With GGA-PBEsol, we obtain for PdAuCuIn (P-1, no. 2) a lattice parameter a of 3.803 Å, a lattice constant b of 3.984 Å, a c of 4.139 Å, a ρ<sub>calc</sub> of 12.76 g/cc, a mean distance to the closest neighbouring atom of 2.751 Å and a mean separation ⟨d⟩ between indium and its 12 closest neighbors of 2.812 Å.
Calculations on Cd<sub>3</sub>Zn<sub>2</sub>SeTe<sub>4</sub> (I-4m2, no. 119) with DFT-LDA yield an electron effective mass m* of 0.07 m_0.
Calculations on Mg<sub>4</sub>VPAs<sub>6</sub> (Cm, no. 8) with MS-PBEl yield a formation enthalpy of -0.24 eV/atom.
With PET-OMAD-S (machine-learned potential), we obtain for LaAuSi<sub>2</sub> (R-3m, no. 166) (remark: doubtful: it relaxed to a cell whose proportions differ from the given one's by over 8%) a Voigt–Reuss–Hill shear modulus of 25.12 GPa, an E<sub>Hill</sub> of 68.05 GPa, an elastic stiffness coefficient c<sub>11</sub> of 121.8 GPa, an elastic stiffness coefficient c<sub>12</sub> of 76.91 GPa, an elastic stiffness coefficient c<sub>13</sub> of 35.04 GPa and an elastic stiffness coefficient c<sub>33</sub> of 162.5 GPa.
Calculations on Rb<sub>4</sub>H<sub>2</sub>O<sub>2</sub>BrCl (Pm, no. 6) with optPBE-vdW yield an electron effective mass m* of 0.42 m_0.
Calculations on ThOsH6 (R-3m) (+3% biaxial strain in the (10-10) plane, other dimensions held) with GGA-PBEsol yield a calculated band gap of 1.91 eV.
Calculations on MgPt2Si2 (C2/m) with DFT-LDA (remark: doubtful: it includes the strain energy of another functional's geometry) yield a formation enthalpy of -0.73 eV/atom.
Calculations on Li<sub>2</sub>Cu<sub>2</sub>TiS<sub>4</sub> (I-42m, no. 121) with r²SCAN yield a V/N of 18.9 Å3/atom.
With r²SCAN, we obtain for SrCaZnAs2 (Cmc21) (-0.8% biaxial strain in the (100) plane) (remark: without LO-TO splitting) a highest optical phonon frequency at Γ of 261 cm⁻¹.
Calculations on BaLa<sub>2</sub>Ag (P4mm, no. 99) with HSE yield a V/N of 38.0 Å3/atom.
Calculations on MgBeGe<sub>2</sub>As<sub>4</sub> (I-4, no. 82) (lattice fixed to that of MgBeSn<sub>2</sub>As<sub>4</sub>) with r²SCAN yield a lowest q = 0 optical phonon frequency ν<sub>opt</sub> (minus sign if imaginary) of 96.60 cm⁻¹.
Calculations on Fe2PdAl3 (P-3m1) with r²SCAN+rVV10 yield a V/N of 12.2 Å3/atom.